Calculated properties

| compound | symmetry | theory | result |
|---|---|---|---|
| Li2SiO3 | Cmc21 | a photodiode's simulation (drift-diffusion, with HSE06's gap and AMSET on r²SCAN's bands) | bandwidth-efficiency product (BEP) 0.00 GHz; quantum efficiency η at λ = 193 nm 0.00 % |
| PdTeBr2 | P-1 | a photodiode's simulation (drift-diffusion, with HSE06's gap and carriers and r²SCAN+rVV10's spectrum) | bandwidth-efficiency product (BEP) 0.00 GHz |